formula; case; functional; log₁₀ of the forward rate constant kf (s⁻¹) at 200 °C; log₁₀ of the forward rate constant kf (s⁻¹) at 300 °C; log₁₀ of the forward rate constant kf (s⁻¹) at 400 °C; log10(k_rev/s⁻¹) at 300 °C, per site at unit coverages; log10 of the reactive sticking coefficient at 300 °C, neglecting site blocking by the layer
NH3* dissociation to NH2* and H* on Rh(111) with 1.9 preadsorbed methylcyclopentadienyl groups per nm²; A = 1.57 nm²; harmonic transition-state theory on RPBE//rev-vdW-DF2; 2.3; 4.2; 5.5; 5.3; -10.2